Calculated properties

NaMnVCl6 in P-31c
functional: r2SCAN+U
total magnetic moment per atom: 0.8 μ_B/atom

cubic Rb$_2$NaCdF$_6$ in Fm$\bar{3}$m
functional: r2SCAN meta-GGA
total magnetic moment per atom: 0.1 μ_B/atom

tetragonal Ag$_5$CuF$_8$ in I$\bar{4}$
functional: r2SCAN+U
total magnetic moment per atom: 0.1 μ_B/atom

Cu3CrS4 in I-42m
functional: r2SCAN meta-GGA
total magnetic moment per atom: 0.1 μ_B/atom

Na2CaRuCl8 in P2/m
functional: r2SCAN+rVV10
total magnetic moment per atom: 0.0 μ_B/atom

orthorhombic NpBPO in Pmc2$_1$
functional: r2SCAN meta-GGA
total magnetic moment per atom: 0.0 μ_B/atom

monoclinic Sr$_2$InNpO$_6$ in P2$_1$/c
functional: r2SCAN+U
total magnetic moment per atom: 0.0 μ_B/atom

monoclinic Rb$_3$Pu(PO$_4$)$_2$ in C2/m
functional: r2SCAN meta-GGA
total magnetic moment per atom: 0.4 μ_B/atom